Simulation summary

a Sb/Si(100) Schottky contact was studied in r2SCAN, where its interface energy equals 0.51 J/m².

a CrP2/4H-SiC(0001) Schottky contact was studied in r2SCAN, where its interface energy equals 1.82 J/m².

a Zr5Si3/Si(110) Schottky contact, with W segregation was studied in r2SCAN, where its interface energy equals 0.72 J/m².

Within r2SCAN, a V2AlC/GaN(000-1) Schottky contact is found to have an interface energy of 0.98 J/m².

Within r2SCAN, a Sc5Sn3/ZnO(10-10) Schottky contact is found to have an interface energy of -4.23 J/m².

a TaB2/AlAs(110) Schottky contact was studied in r2SCAN, where its interface energy equals 1.43 J/m².

TaSi2 on Si(001), with segregated Au was studied in r2SCAN, where its interface energy equals 1.48 J/m².

Within r2SCAN, a PdSb/InAs(100) Schottky contact is found to have an interface energy of 0.67 J/m².

Within r2SCAN, ZrOs2 on ZnO(000-1) is found to have an interface energy of -1.92 J/m².

Within r2SCAN, Nb3Rh on Si(001) is found to have an interface energy of -0.25 J/m².

a ZrSi2/Si(100) Schottky contact, with Mo segregation was studied in r2SCAN, where its interface energy equals 0.95 J/m².

a Nb3Au/Ge(110) Schottky contact was studied in r2SCAN, where its interface energy equals 0.46 J/m².

Within r2SCAN, a ScPd3/ZnO(0001) Schottky contact is found to have an interface energy of -1.95 J/m².

Within r2SCAN, a V2AlC/4H-SiC(000-1) Schottky contact is found to have an interface energy of 0.40 J/m².

YGe on Ge(111) was studied in r2SCAN, where its interface energy equals 0.66 J/m².

Within r2SCAN, a Ti3AlC2/c-BN(001) Schottky contact is found to have an interface energy of 0.37 J/m².

Within r2SCAN, NbB on 6H-SiC(0001) is found to have an interface energy of 2.90 J/m².

Within r2SCAN, a NbPt2/ZnO(000-1) Schottky contact is found to have an interface energy of 0.72 J/m².

a MoB/Si(111) Schottky contact was studied in r2SCAN, where its interface energy equals 1.62 J/m².

Within r2SCAN, a Zr2Si/Si(100) Schottky contact, with La segregation is found to have an interface energy of 0.36 J/m².

a MoIr3/InAs(100) Schottky contact was studied in r2SCAN, where its interface energy equals 1.46 J/m².

Within r2SCAN, Ca5Sb3 on CdS(10-10) is found to have an interface energy of -0.99 J/m².

Within r2SCAN, a Ni/diamond(100) Schottky contact is found to have an interface energy of 3.01 J/m².

an IrSi/Si(110) Schottky contact, with As segregation was studied in r2SCAN, where its interface energy equals 1.04 J/m².

Within r2SCAN, Ti3Au on 3C-SiC(001) is found to have an interface energy of 1.53 J/m².

a V/diamond(100) Schottky contact was studied in r2SCAN, where its interface energy equals 2.82 J/m².

Within r2SCAN, PdSb on 4H-SiC(0001) is found to have an interface energy of 1.39 J/m².

Within r2SCAN, a MgPd/GaSb(100) Schottky contact is found to have an interface energy of 0.56 J/m².

a Cr3Si/Si(111) Schottky contact, with Se segregation was studied in r2SCAN, where its interface energy equals 1.32 J/m².

Within r2SCAN, a Ca5Ge3/diamond(100) Schottky contact is found to have an interface energy of 4.01 J/m².

Within r2SCAN, a Mo/SiGe(100) Schottky contact is found to have an interface energy of 1.03 J/m².

Within r2SCAN, a TaIr/diamond(100) Schottky contact is found to have an interface energy of 4.07 J/m².